Computed values

few-layer MoS2 (N = 4) with AbA BaB AbA BaB stacking order, site letters run upward through the stack, cations lowercase and anions uppercase by HSE06 on r2SCAN+rVV10 geometries (remark: not checked against measurements) -> wavefunction weight on layer 1 from the bottom at the conduction band edge Ec 0.00 %, wavefunction weight on layer 2 from the bottom at the conduction band edge Ec 50 %, wavefunction weight on layer 3 from the bottom at the conduction band edge Ec 50 %, wavefunction weight on layer 4 from the bottom at the conduction band edge Ec 0.00 %